First-principles data

crystal, case, functional, remark, pKa at 25 °C
the aqueous equilibrium [Ca(H3SiO4)(H2O)6]⁺ ⇌ [Ca(H2SiO4)(H2O)6] + H⁺, "ligand, in any protonation state: silicate", r2SCAN-D4/SMD//B3LYP-D4 with no outer waters and a literature proton hydration energy, the same calculation in ωB97M-V/SMD missed its lab check; the method's mean absolute error on like measurements is 4.0 log units, 13.4
"loss of H⁺ and H2O from [Au(C2H8NO)(OH)(H2O)2]³⁺ in aqueous solution, giving [Au(C2H6NO)(H2O)2]²⁺", "ligand, in any protonation state: ethanolamine", DLPNO-CCSD(T)/CBS//B3LYP-D4 plus ωB97M-V/SMD solvation with no outer waters and a literature proton hydration energy, the same calculation in ωB97M-V/SMD missed its lab check; the method's mean absolute error on like measurements is 4.4 log units; a structure keeps a stray imaginary mode, -16.3